Calculated properties

the gas-phase dissociative ionization e⁻ + NHiPr → (CH3)2CNH + H⁺ + 2 e⁻ (parent molecule: isopropylaminyl radical) was studied in B2GP-PLYP-D3(BJ)//ωB97X-D3(BJ) (remark: not checked against measurements), where its thermochemical reaction threshold ΔE(0 K) equals 14.51 eV.

Within rev-vdW-DF2//r2SCAN+rVV10, the reaction [C5H7O2]* + MoCl5 → Cl* + [C5H7O2]MoCl4* at a full inhibitor layer of acetylacetone (enol) (bound by Hacac + OH* → C5H7O2* + H2O; 3.3 per nm²), less one molecule per cell, on OH-terminated amorphous HfO2 (6.7 OH nm⁻²) (1.19 nm² cell) (remark: not checked against measurements; its electronic state is in doubt; one patch of a glass that a learned potential made) is found to have a TS energy relative to separated reactants of 0.31 eV and a ΔE‡ (from the adsorbed state) of 1.03 eV.